DFT results

When a zinc substitutional on cobalt (Zn_Co) in ZrIrCo₄ (F4̄3m) (on 1 of 16 sublattice sites) is calculated with GGA-PBEsol, the substitution energy is -0.1 eV.
When neutral antisite selenium on the tin sublattice (Se_Sn) in LaSnSe (P4/nmm) (24-atom cell, μ_i = μ_i(pure element)) is calculated with GGA-PBEsol (remark: doubtful), the defect formation energy is -1.0 eV.
We ran r2SCAN+rVV10 on a gallium substitutional on aluminum (Ga_Al) (site 2 of 3) in La₂PtPd₃Al₄ (P4̄m2) (on 1 of 16 sublattice sites) and found that its density of states within about 0.4 eV of the Fermi level is 0.681 states/eV per atom.
We ran vdW-DF3-opt1 on a neutral aluminum vacancy (V_Al) (next to 6 Al, 4 Ni and 4 Pt) in Pt₃Ni₂CuAl₆ (Cmmm) (supercell size: 24 atoms) and found that its density of states within about 0.4 eV of the Fermi level is 0.377 states/eV per atom.
We ran HSE on KLiCdO₂ (C2/m) and found that its energy of formation is -1.3 eV per atom.
When Na substituting for Ti (6-fold site) in TiO (P-62m) (1 in 18) is calculated with GGA-PBEsol, the substitution energy is 1.9 eV.
We ran r2SCAN+D3(BJ)-ATM on a nitrogen substitutional on selenium (N_Se) (6-fold site) in Ti₃Se₄ (P6₃/m) (on 1 of 16 sublattice sites) and found that its substitution energy is 0.7 eV.
We ran GGA-PBEsol on an indium substitutional on germanium (In_Ge) in K₂MgGeS₄ (C2) (on 1 of 4 sublattice sites) (remark: doubtful: the moment doesn't fit the electron count, so bands are partly filled on this k-mesh) and found that its net spin moment of the cell is 0.763 μB and its largest spin moment on one atom is 0.090 μB.
When the (100) surface of Cs4RhO4 (I4/m) (8.6 Å film) is calculated with HSE (remark: not the ground state), the theoretical band gap is 1.9 eV.
We ran r2SCAN+SOC on Y₅Ir₄In(110) (P4/mmm) (4.7 Å slab) and found that its work function is 3.3 eV.
We ran SOGGA11 on a zinc substitutional on cadmium (Zn_Cd) in TlCdZrF₇ (Cmcm) (on 1 of 4 sublattice sites) (remark: doubtful: it includes the strain energy of another functional's geometry) and found that its substitution energy is 0.6 eV.
We ran N12 on the (100) surface of RbTl2F7 (Cmmm) (3.4 Å film) and found that its ionization potential is 8.8 eV.
We ran r²SCAN on In substituting for Ge (next to 2 Ir and 2 Ni) in La2Ni3IrGe4 (Cmm2) (1 in 12) and found that its substitution energy is 0.8 eV.
We ran HSE on KGeTe₃(001) (P1̄) (6.5 Å slab) and found that its theoretical band gap is 0.6 eV.
We ran DD-r2SCANH on MgBeSi₂P₄ (I4̄) and found that its theoretical widest gap near the Fermi level is 2.121 eV and its theoretical gap between filled and empty levels is 2.121 eV.
We ran HSE on neutral antisite germanium on the selenium sublattice (Ge_Se) (site 1 of 3) in SnGe₆Se₃Te₄ (Cm) (56-atom cell, μ_i = μ_i(pure element)) (remark: doubtful: it includes the strain energy of another functional's geometry) and found that its defect formation energy is 1.9 eV.
We ran GGA-PBEsol on a neutral V vacancy (site 2 of 2) in V3MnO8 (C2) (24-atom cell) (remark: not the ground state) and found that its density of states within about 0.4 eV of the Fermi level is 0.474 states/eV per atom, its spin polarisation near the Fermi level is 25.87 %, its net spin moment of the cell is 5.875 μB and its largest spin moment on one atom is 1.822 μB.
We ran r²SCAN on SnSi₅ (Cmc2₁) and found that its density of states within about 0.4 eV of the Fermi level is 0.046 states/eV per atom.
When CoCrP₂(001) (P2₁/m) (5.8 Å slab) is calculated with r²SCAN, the mean distance to the nearest neighbour is 2.253 Å, the distance between the film's outermost nuclei is 5.279 Å and the shortest distance between two atoms is 2.189 Å.
When a cadmium substitutional on bismuth (Cd_Bi) in Rh₃GeBi₂ (Cm) (on 1 of 12 sublattice sites) is calculated with HISS, the density of states within about 0.4 eV of the Fermi level is 0.363 states/eV per atom.
We ran r²SCAN on Ba₂CaB₂Se₆ (C2/m) and found that its theoretical band gap is 2.1 eV.
We ran HSE12s on La₂Pd₆B(0001) (P3̄m1) (5.3 Å slab) and found that its density of states within about 0.2 eV of the Fermi level is 0.316 states/eV per atom.
We ran GGA-PBEsol on Nb₃N(100) (Pnma) (13.7 Å slab) and found that its density of states within about 0.2 eV of the Fermi level is 0.631 states/eV per atom.
When a B dopant on a Zn site (site 2 of 2) in BeZn₄S₅ (I-4m2, No. 119) (1 out of 20) is calculated with r²SCAN, the substitution energy is 4.1 eV.